When an N atom (in C6H16HfN2; bonded to 2 C and Hf) of the adsorbed product of the step O-H* + O-Hf(NEtMe)3* → (O)2Hf(NEtMe)2* + HNEtMe (earlier: Hf(NEtMe)4 binds at O-H and loses NEtMe as HNEtMe) on hydroxylated monoclinic HfO2(-111), with 2.3 terminal OH and 2.3 bridging OH per nm² (coverage 0.76 per nm²) is calculated with r2SCAN ΔSCF on r2SCAN+rVV10 geometries (remark: not checked against measurements; the product may have lower forms), the N 1s core-electron binding energy (CEBE) relative to that of N with 2 C and one Hf as bonded neighbors in the free TEMAH molecule is -0.15 eV, the initial-state contribution to the N 1s core-level shift relative to N bonded to 2 C and Hf in gas-phase Hf(NEtMe)4 is 0.63 eV and the final-state component of ΔBE(N 1s) vs. N bound to 2 C and Hf in Hf(NEtMe)4(g) is -0.78 eV.